Calculated properties

gas-phase reaction AlCp3 → AlCp2 + Cp by ωB97M-V//PBE0-D3(BJ) (remark: not checked against measurements) → free energy change ΔG for the reaction at 700 K, 1 bar 126 kJ/mol
thermal ALD of Co on Co(0001) from Co(iPr-amd)2, then AlH3(N(CH3)3), doses: 10 Pa for 2 s then 100 Pa for 10 s, with 5 s purges, iPr-amd: N,N'-diisopropylacetamidinate by a mean-field microkinetic model on rev-vdW-DF2 (worse than guessing on published processes) (remark: this model missed its lab check; the precursor already loosens a ligand as it lands; the model has no sink for the precursor's carbon, so any that stays limits growth; saturation is unsure, as dense layers rebuild the surface; the cycles deposit an excess of the co-reactant's metal, off the film's composition, with solid AlN favoured; the co-reactant alone keeps depositing its own metal) → net GPC (Co, 300 °C) 0.60 atoms/nm², net GPC (Co, 400 °C) 1.2 atoms/nm²
rhombohedral LaAlO3 (R-3c, no. 167), complex of Sr substituting for La and H in an interstitial position, in its lowest form at each charge by HSE06 (remark: rough, as the host's stress is far from linear; depends on the cell's size; not checked against measurements) → ΔV_rel (q = +1, EF = EV) 4.5 Å3, relaxation volume in charge state +1 with the Fermi level at the conduction band minimum 3.0 Å3
amorphous In-Ga-Zn oxide (In:Ga:Zn = 3:2:1), nearest metal to an H on metal at interstitial H (charge -1) by r²SCAN ΔSCF (remark: not checked against measurements; a learned potential made the glass; without the cell's charged background, about 0.2 eV higher per unit of positive charge; some sites include a lasting rearrangement of the glass; most sites probably have a lower form) → lower end of the range of Zn 2p binding-energy shifts ΔEb at 7 Zn sites (zero at the Zn mean of the film without defects) -0.39 eV, Zn 2p chemical shift with respect to the average Zn 2p binding energy in the defect-free film, highest of 7 sites where that atom is zinc 0.25 eV